Simulation summary

Task: estimate the RPBE ΔSCF on r2SCAN+rVV10 geometries result for a Si atom (in C8H21N2Si; bonded to H and 2 N, and to Co of the surface) of reacted SiH2(NEt2)2 (split into C8H21N2Si (on Co and Si) and H (on Co)) on clean CoSi₂(111) surface with Si–Co–Si trilayer termination (areal coverage of 0.91 per square nanometer) (remark: its lab check passed, but had no case like this; other products may be lower).
Answer: binding energy of the Si 2p3/2 photoemission line (zero at the Fermi level, calibrated using one measured line) 100.90 eV and Si 2p3/2 binding energy shift relative to the substrate peak 1.41 eV

Q: What does PBEsol ΔSCF on r2SCAN+rVV10 geometries give for a surface Si atom (bonded to 3 Si, and to N of the adsorbate; 0.4 Å below the adsorbate-free surface's top heavy atom) beside intact adsorbed HNEtMe on bare Si(100), with buckled dimers (p(2×2)) (coverage 0.85 per nm²)?
A: The Si 2p3/2 binding energy (referenced to the vacuum level of the adsorbate-free surface, calibrated to one measured line) is 104.99 eV and the Si 2p3/2 binding energy shift relative to the substrate peak is 0.65 eV.

Q: What does r2SCAN ΔSCF on r2SCAN+rVV10 geometries give for a Si atom (in a molecule with no bond to the surface; bonded to 4 O) of intact adsorbed Si(OEt)4 on amorphous SiO2 with 4.1 OH per nm² (coverage 0.69 per nm²) (remark: its lab check passed, but had no case like this; one small patch, and a learned potential made the glass; the surface is metastable, as it has a lower form)?
A: The Si 2p3/2 binding energy (referenced to the vacuum level of the adsorbate-free surface, calibrated to one measured line) is 108.00 eV, the Si 2p3/2 binding energy shift relative to the substrate peak is -0.86 eV, the initial-state part of BE(Si 2p3/2) − BE(substrate Si 2p3/2) is -0.90 eV and the final-state contribution to the Si 2p3/2 core-level shift relative to the substrate peak is 0.04 eV.

Q: What does HSE06 ΔSCF on r2SCAN+rVV10 geometries give for a Si atom (in Cl3Si; bonded to 3 Cl, and to O of the surface) of reacted SiCl4 (split into Cl3Si (on O and Zn) and Cl (on Ga)) on bare amorphous InGaZnO4 (coverage 0.86 per nm²) (remark: its lab check passed, but had no case like this; one small patch, and a learned potential made the glass; other products may be lower)?
A: The Si 2p3/2 binding energy (referenced to the vacuum level of the adsorbate-free surface, calibrated to one measured line) is 109.31 eV.

Q: What does RPBE ΔSCF on r2SCAN+rVV10 geometries give for a surface Si atom (bonded to 6 Ni and Si; 1.7 Å below the surface's top heavy atom; one of 8 alike) of bare (010) surface of NiSi (space group Pnma, b < a and b < c) (remark: its lab check passed, but had no case like this; the thin slab distorts; the surface is metastable, as it has a lower form)?
A: The binding energy of the Si 2p3/2 photoemission line (zero at the Fermi level, calibrated using one measured line) is 99.46 eV and the Si 2p3/2 binding energy shift relative to the substrate peak is -0.22 eV.

Q: What does r2SCAN ΔSCF on r2SCAN+rVV10 geometries give for a surface Si atom (bonded to Si and 3 Ti, and to C of the adsorbate; 0.1 Å above the adsorbate-free surface's top heavy atom) beside intact adsorbed CO on bare (001) surface of C54-TiSi₂ (areal coverage of 0.64 per square nanometer) (remark: its lab check passed, but had no case like this; the thin slab distorts; the surface is metastable, as it has a lower form)?
A: The binding energy of the Si 2p3/2 photoemission line (zero at the Fermi level, calibrated using one measured line) is 99.25 eV, the Si 2p3/2 binding energy shift relative to the substrate peak is 0.27 eV, the initial-state part of BE(Si 2p3/2) − BE(substrate Si 2p3/2) is 0.27 eV and the final-state contribution to the Si 2p3/2 core-level shift relative to the substrate peak is 0.00 eV.